Calculated properties

r2SCAN run on (100) silicon substrate, originally bare with buckled dimers in a p(2×2) pattern, that has taken up 1.7 × 10¹⁴ Cl atoms cm⁻², recoil ejection of Cl from the surface, kick along the outward normal to the Cl atom, which has 1 Cl-Si bond to the surface and is outermost, 1.18 nm² cell at 0 K (remark: Bader's method divides the host's own bonds unreliably) finished: mean Bader charge on the bonded Si neighbors before the kick = 0.75 e